First-principles data

## In5SrO8 (space group F-43m, no. 216)
vdW-DF-cx results
remark: doubtful: it includes the strain energy of another functional's geometry
formation energy from the elements: -1.9 eV atom⁻¹

## HgBe4Te5 (space group I-4m2, no. 119)
MGGAC results
energy at which optical absorption first reaches 10 per micrometre: 2.943 eV
589 nm reflectivity: 22.35 %
optical constant n at 589 nm: 2.793
k (589 nm): 0.000
optical constant n at 193 nm: 2.317
k (193 nm): 2.954

## VHf2ScC4 (space group P2/m, no. 10), -3% (010) biaxial strain
SevenNet-0 (machine-learned potential) results
strain energy: 27.95 meV per atom
average in-plane stress (σxx + σyy)/2 (tensile > 0): -13.26 GPa

## elpasolite YbNaCs2Cl6
r2SCAN+rVV10 results
electron band mass: 1.12 m₀